DFT results

- gas-phase dissociative ionization e⁻ + InMe2(CH2Ph) → InMe(CH2Ph)⁺ + CH3 + 2 e⁻: r2SCAN-D4//ωB97X-D3(BJ) (remark: not checked against measurements) minimum energy thermochemically required for the reaction at 0 K 8.19 eV
- orthorhombic Ni₂Ge (Pnma), r2SCAN-relaxed structure, b < a < c: LAK ballistic-limit conductance per cross-sectional area, current crossing the (001) plane 0.555 ×10¹⁵ S/m², ballistic-limit conductance per cross-sectional area, current crossing the (100) plane 0.635 ×10¹⁵ S/m², ballistic-limit conductance per cross-sectional area, current crossing the (010) plane 0.599 ×10¹⁵ S/m², ballistic-limit conductance per cross-sectional area, current crossing the (110) plane 0.630 ×10¹⁵ S/m², ballistic-limit conductance per cross-sectional area, current crossing the (101) plane 0.629 ×10¹⁵ S/m², ballistic-limit conductance per cross-sectional area, current crossing the (011) plane 0.594 ×10¹⁵ S/m²
- low-density a-InGaZnO₄ (ρ = 4.75 g/cm³), O atom (bonded to 1 In, 1 Ga and 1 Zn at 1.85 to 2.19 Å), undefected host, quenched structure no. 4: HSE06 on r2SCAN geometries (remark: such values missed their lab check; a learned potential made the glass) electric quadrupole coupling constant C_Q of the O-17 nucleus 5.77 MHz
- dissociation of adsorbed Ta(CH₃)₂Cl to adsorbed Ta(CH₃)Cl and CH₃ on N-terminated ε-TaN(101̄1): r2SCAN+rVV10//rev-vdW-DF2 (remark: the same calculation in rev-vdW-DF2 missed its lab check) forward barrier Ea,fwd, referenced to the adsorbed reactant 0.22 eV
- the gas-phase reaction GeH2Et2 → GeHEt2 + H: a collision-limit estimate on ωB97M(2)//PBE0-D3(BJ) (remark: not checked against measurements) log10 of the upper limit to the high-pressure-limit rate constant (s⁻¹) at 200 °C -22.4, log10 of the upper limit to the high-pressure-limit rate constant (s⁻¹) at 300 °C -15.5, log10 of the upper limit to the high-pressure-limit rate constant (s⁻¹) at 400 °C -10.6
- solid In(C17H32N3)(Me)2 (C17H32N3 has SMILES CCN(CC)C(=NC1CCCCC1)[N-]C1CCCCC1), molecular crystal, SG C2/c, 2 f.u./primitive cell, hypothetical packing modeled on the Al analog: rev-vdW-DF2 (remark: the real compound may be bridged, and far less volatile) mass per unit volume 1.324 g/cm³, unit-cell length along the unique axis 10.482 Å
- α-quartz SiO₂ (P3₂21), Al–vacancy complex (Al_Si–V_O), charge state +1: DFT-r2SCAN (remark: such values missed their lab check; an unsure alignment) initial-state Si 2p core-level shift ΔEB with respect to the perfect crystal for the atom at 3.3 Å from the defect centre 0.79 eV, initial-state O 1s core-level shift ΔEB with respect to the perfect crystal for the atom at 3.6 Å from the defect centre -0.05 eV, initial-state Si 2p core-level shift ΔEB with respect to the perfect crystal for the atom at 3.8 Å from the defect centre 0.94 eV, initial-state O 1s core-level shift ΔEB with respect to the perfect crystal for the atom at 4.1 Å from the defect centre 3.42 eV, initial-state Si 2p core-level shift ΔEB with respect to the perfect crystal for the atom at 4.2 Å from the defect centre 0.26 eV, initial-state O 1s core-level shift ΔEB with respect to the perfect crystal for the atom at 4.8 Å from the defect centre 1.16 eV
- Ti(NMe2)4 adsorbed on Mo(110), with half a layer of O in threefold hollows (2×1), coverage 0.89 per nm², intact: r2SCAN+rVV10 (remark: at best metastable, as a reacted form is lower in r2SCAN+rVV10) net atoms-in-molecules (Bader) charge on the adsorbate 0.26 e, ΔWF on adsorption -1.60 eV
- a single Cu adatom on Co(0001) with a quarter monolayer of C: r2SCAN+rVV10 (remark: not checked against measurements; the added element's arrangement is assumed) Ea for hopping along the fast-diffusion direction 0.685 eV
- bixbyite In₂O₃, Co at the In position (Co_In), charge 0, spin 2, on the In site with 6 O at a mean 2.18 Å, about S6 symmetry, nucleus: Co with 6 O at 2.06 to 2.08 Å, part of the defect and with the most spin: DD-PBE0 on HSE06 geometries (remark: not checked against measurements) CQ(⁵⁹Co) -189 MHz
- aqueous half-reaction [Ce(C3H3O4)(OH)(H2O)6]²⁺ + H2O + e⁻ ⇌ [Ce(C3H2O4)(H2O)8]⁺, ligand, in any protonation state: malonate: PBE0-D3(BJ)/SMD//B3LYP-D4 with no outer waters and a literature proton hydration energy (remark: the same calculation in ωB97M-V/SMD missed its lab check; the method's mean absolute error on like measurements is 0.38 V) standard electrode potential relative to the standard hydrogen electrode (SHE) 1.71 V
- zinc-blende SiGe, Ta at the Si position (Ta_Si), chemically ordered alloy, total spin moment of 1 μ_B in the 0 charge state and 2 μ_B in the -1 charge state: DFT-r2SCAN (remark: this method missed its lab check) ε(0/−1) − Ev 0.41 eV, Ec − ε(0/−1) 0.37 eV